Simulation summary

GaInPSb (P3m1, trigonal) ((0001) biaxial strain, ε∥ = -3%, ε⊥ = 0) was studied in DFT-HSE06, where its N(E) within ~0.2 eV of EF equals 0.080 states/eV per atom.

manganese zinc silicide (MnZnSi) (I4/mmm, tetragonal) was studied in optB86b-vdW, where its N(E) within ~0.2 eV of EF equals 0.654 states/eV per atom, its near-EF spin polarization equals -29.70 % and its max. atomic spin moment ms equals 0.402 Bohr magnetons.

Within DFT-r2SCAN, the Cu-Sn compound Cu5Sn (R32, rhombohedral) (with the lattice vectors of Cu5Ge) is found to have a N(E) within ~0.2 eV of EF of 0.253 states/eV per atom, an orientationally averaged unscreened plasma frequency of 7.066 eV, a ħω_p,ab of 7.153 eV, a ħω_p,c of 6.890 eV, a bulk resistivity × MFP, directional mean of 9.790 10⁻¹⁶ Ω m² and a bulk resistivity × MFP, basal plane of 9.155 10⁻¹⁶ Ω m².

Within DFT-PBEsol, Ga3AsN2 (P3m1) is found to have a N(E) within ~0.2 eV of EF of 0.138 states/eV per atom.

titanium chromium carbide (Ti4CrC4) (I4/m, tetragonal) was studied in DFT-PBEsol, where its N(E) within ~0.2 eV of EF equals 0.481 states/eV per atom, its near-EF spin polarization equals 20.82 %, its G_Hill equals 157.3 GPa, its E_Hill equals 377.9 GPa, its c11 equals 430.8 GPa and its c12 equals 95.95 GPa.

the Nb-Ta-Mo compound NbTaMo4 (Cmmm, orthorhombic) was studied in r2SCAN+rVV10, where its N(E) within ~0.2 eV of EF equals 0.407 states/eV per atom.

erbium bismuth sulfide (Er2BiS2) (I4/mmm, tetragonal) was studied in DFT-PBEsol (remark: doubtful), where its N(E) within ~0.2 eV of EF equals 3.257 states/eV per atom.

Within DFT-r2SCAN, titanium telluride (Ti5Te) (C2/m, monoclinic) is found to have a N(E) within ~0.2 eV of EF of 0.958 states/eV per atom.

Within HSE03, the Ti-Fe-Rh compound Ti3FeRh2 (P4/mmm, tetragonal) (remark: doubtful) is found to have a N(E) within ~0.2 eV of EF of 0.529 states/eV per atom.

Within AM05, hafnium niobium nitride (HfNb2N) (P4/nmm, tetragonal) is found to have a N(E) within ~0.2 eV of EF of 0.794 states/eV per atom.

lead iridium fluoride (PbIrF6) (R-3, rhombohedral) was studied in vdW-DF-cx, where its N(E) within ~0.2 eV of EF equals 0.844 states/eV per atom, its near-EF spin polarization equals -87.46 % and its max. atomic spin moment ms equals 0.629 Bohr magnetons.

rock-salt ScS (Fm-3m) was studied in optB86b-vdW, where its N(E) within ~0.2 eV of EF equals 0.530 states/eV per atom and its ⟨vF⟩ equals 7.258 10⁵ m/s.

Within rVV10, the Mn-Co-Ni compound MnCoNi4 (Pmm2, orthorhombic) (under 20 GPa pressure) is found to have a N(E) within ~0.2 eV of EF of 1.454 states/eV per atom, a near-EF spin polarization of -9.08 % and a max. atomic spin moment ms of 2.049 Bohr magnetons.

Within mBEEF, yttrium gold phosphide (YAu3P) (P4mm, tetragonal) (remark: doubtful: it relaxed to a cell whose proportions differ from the given one's by over 8%) is found to have a N(E) within ~0.2 eV of EF of 0.263 states/eV per atom.

lanthanum iron germanide (LaFe2Ge2) (I4/mmm, tetragonal) (uniaxially strained by -0.8% along [100]) was studied in optB86b-vdW, where its N(E) within ~0.2 eV of EF equals 0.800 states/eV per atom.

Within BLYP, Nb3In (Pm-3n) (+1% biaxial strain in the (110) plane) is found to have a N(E) within ~0.2 eV of EF of 1.553 states/eV per atom, a strain energy of -1.957 meV atom⁻¹ and a direction-averaged in-plane stress σip (positive for tension) of -0.431 GPa.